Computed values

At the rev-vdW-DF2 level, the band of the antisymmetric Si-C stretch of C bonded to four Si (mixed with the motion of the slab's own bonds; twist of SiH2 bonded to C and Si; one mode per cell) at the reacting site after the step Si2H6(g) → Si2H5* + H* (at the two atoms of one dimer (bare Si and bare C)) on pristine Si(001)(2×1) (2.4 nm² cell) (remark: not checked against measurements; the product may have lower forms; less sure, as it couples to atoms that were held) shows an IR intensity per cell from the dynamic dipole normal to the surface of 0.0 km/mol.
According to rev-vdW-DF2, the band of the antisymmetric C-H stretch of CH3 bonded to C (2 modes per cell) at the reacting site after the step O-H* + Si(nPr)Cl3 → O-Si(nPr)Cl2* + HCl on amorphous SiO2 surface model (OH coverage = 4.1 nm⁻²) (1.5 nm² cell) (remark: not checked against measurements; one small patch, and a learned potential made the glass; the product may have lower forms) has an IR intensity per cell from the dynamic dipole normal to the surface of 18 km/mol.
At the PBEsol level, the band of the skeletal bend at C bonded to three C and Hf (mixed with the skeletal bend at CH bonded to two C and Hf; the lower in wavenumber of 2 such; 4 modes per cell) at the reacting site after the step N-H* + Hf(MeCp)2Me(OMe) → N-Hf(MeCp)2(OMe)* + CH4 on β-Si3N4(0001) with 6.0 NH2 and 6.0 NH per nm² (1.5 nm² cell) (remark: not checked against measurements; the product may have lower forms; less sure, as it couples to atoms that were held) shows an IR intensity per cell from the dynamic dipole normal to the surface of 2.6 km/mol.
According to rev-vdW-DF2, the band of the bend of GeH bonded to three Ge (4 modes per cell) at the reacting site after the step SiH4(g) → SiH3* + H* (at two bonded surface atoms (bare Ge and bare Ge)) on otherwise H-covered Ge(110) (1.4 nm² cell) (remark: not checked against measurements; the product may have lower forms) has an IR intensity per cell from the dynamic dipole normal to the surface of 3.3 km/mol.
According to rev-vdW-DF2, the band of the bend of OH bonded to two Hf (the highest in wavenumber of 5 such; one mode per cell) at the reacting site after the step O-HfCl3* + H2O → O-HfCl2(OH)* + HCl (earlier: HfCl4 binds at O-H and loses Cl as HCl) on hydroxylated monoclinic HfO2(-111), with 2.3 terminal OH and 2.3 bridging OH per nm² (1.3 nm² cell) (remark: not checked against measurements; the product may have lower forms) has an IR intensity per cell from the dynamic dipole normal to the surface of 53 km/mol.